Calculated properties

[PBE] GeSi4 [No. 166], shear strain of +5.4% between the [11-20] and [1-100] directions (remark: doubtful: so small a gap may close between the k-points): calculated VBM–CBM gap = 0.1 eV; vs measured: Si0.8Ge0.2 (alloy, amorphous): optical gap 1.62 eV (film, hydrogenated (a-Si1-xGex:H), glow discharge)
[HSE06] PbTi2HfO6 [P4/mmm]: calculated VBM–CBM gap = 0.0 eV
[PBEsol] RuFeBr6, sheet, +1.6% biaxial strain in its plane (remark: doubtful): calculated VBM–CBM gap = 0.0 eV
[HSE06@PBE] Ag2NaPS4 [No. 82]: calculated VBM–CBM gap = 2.6 eV
[BLYP] wolframite WNiO4, ε_[100] = +1%, uniaxial (remark: not the ground state): calculated VBM–CBM gap = 0.6 eV; vs measured: unstrained WNiO4 (wolframite, P2/c): band gap 2.97 eV
[PBEsol] NbTiN2 [No. 187], in the HfNbN2 lattice: calculated VBM–CBM gap = 0.0 eV
[PBEsol] Hf2Zr2WC5 [R-3m], -1% biaxial strain in the (0001) plane: calculated VBM–CBM gap = 0.0 eV
[GW (G0W0@LDA)] rocksalt LiCl [No. 225], ε_[111] = -2%, uniaxial: calculated VBM–CBM gap = 8.9 eV; vs measured: unstrained LiCl (rock salt, Fm-3m): band gap 9.4 eV (mostly low-temperature values)
[PBE] SiO2 [No. 180], ε_[1-100] = +1.5%, uniaxial: calculated VBM–CBM gap = 5.5 eV; vs measured: unstrained SiO2 (quartz, P3121): band gap 9.0 eV (approximate)
[HSEsol] PtTiS4 [No. 10]: calculated VBM–CBM gap = 1.0 eV
[MS2] AlLa3N [No. 221], in the Er3AlN lattice: calculated VBM–CBM gap = 0.0 eV
[GFN1-xTB (tight binding)] WSe2, 2D form: calculated VBM–CBM gap = 2.0 eV